Formula  Space group  System  Method  Sb Mössbauer shift δ (w.r.t. InSb) [mm/s]  Quadrupolar coupling constant at the Sb nucleus [mm/s]  EFG V$_{zz}$ (Sb) [×10²¹ V/m²]  (V$_{xx}$ − V$_{yy}$)/V$_{zz}$ at the Sb site
monoclinic RbPu$_2$SbS$_8$  Cm, no. 8  Sb-121 Mossbauer data  r2SCAN+rVV10  -4.19  9.40  -21.4  0.64
Sr2HoSbO6  P21/c  121Sb Mössbauer spectrum  r2SCAN  8.41  -0.34  0.78  0.87
Zr5Ga2Sb2  Cmce  121Sb Mössbauer spectrum  r2SCAN  1.59  -2.90  6.60  0.68
hexagonal ZrNiSb  P$\bar{6}$m2, no. 187  Sb-121 Mossbauer data  r2SCAN  2.89  -0.97  2.22  0.00
orthorhombic CsRbSbF$_5$  Cmcm, no. 63  Sb-121 Mossbauer data  r2SCAN  -4.28  13.80  -31.5  0.06
monoclinic Bi$_5$Sb$_2$O$_{12}$  C2/m, no. 12  Sb-121 Mossbauer data  r2SCAN  4.39  -4.00  9.13  0.76
monoclinic Li$_6$Sb$_2$S$_7$  C2/m, no. 12  Sb-121 Mossbauer data  r2SCAN  -2.29  4.00  -9.13  0.21
tetragonal TiPt$_6$Sb  P4/mmm, no. 123  Sb-121 Mossbauer data  r2SCAN  0.99  -1.15  2.63  0.00
tetragonal LaPd$_2$SnSb  P4/nmm, no. 129  Sb-121 Mossbauer data  r2SCAN  -0.32  8.27  -18.9  0.00
RbNaPdSb2  Cmcm  121Sb Mössbauer spectrum  r2SCAN+rVV10  -0.33  -12.23  27.9  0.07
orthorhombic RbK2AlSb2  Ibam  Mössbauer hyperfine parameters of 121Sb  r2SCAN+rVV10  0.89  7.07  -16.1  0.38
hexagonal FrSnSb  P6$_3$mc, no. 186  Sb-121 Mossbauer data  r2SCAN+rVV10  -0.39  6.31  -14.4  0.00